Simulation summary

amorphous SiO2 with 1.4 free OH per nm², reaction Si(OCH3)* + CH3OH(g) → Si(OCH3)2* + H* (on O) at a top Si atom (originally bonded to 4 O), 1.45 nm² cell by ωB97M-V//r2SCAN+rVV10 (remark: not checked against measurements; a state may be metastable; another Si also takes a fifth neighbour, which the equation doesn't show; one patch of a glass that a learned potential made; the site is in a strained three-membered ring; the surface is metastable, as it has a lower form) => reaction energy of the ligand's uptake -1.07 eV
a-ZrF4, reaction Zr* + F* + SiBr4(g) → ZrBr* + SiFBr3(g) at a top Zr atom (originally bonded to 6 F), periodic surface cell, 1.39 nm² in area by rev-vdW-DF2//r2SCAN+rVV10 (remark: not checked against measurements; one site of one small amorphous model) => reaction energy of the ligand's uptake -0.21 eV
α-AlF3(01-12) at the hexacoordinated surface site, reaction AlH2* + F* + H2(g) → AlH3* + HF(g) at a top Al atom (originally bonded to 6 F), periodic surface cell, 1.92 nm² in area by r2SCAN+rVV10 (remark: not checked against measurements) => reaction energy of the ligand's uptake 2.32 eV
fluorinated (-111) surface of monoclinic HfO2 with 18.3 F atoms per nm², reaction HfCl2* + F* + SiCl4(g) → HfCl3* + SiFCl3(g) at a top Hf atom (originally bonded to 6 F; already out on the surface, 6.3 Å from its lattice site), 1.31 nm² cell of a rebuilt version of the surface by ωB97M-V//r2SCAN+rVV10 (remark: not checked against measurements; the surface has many rebuilt forms, and lower ones may exist; the surface is metastable, as it has a lower form) => reaction energy of the ligand's uptake -0.28 eV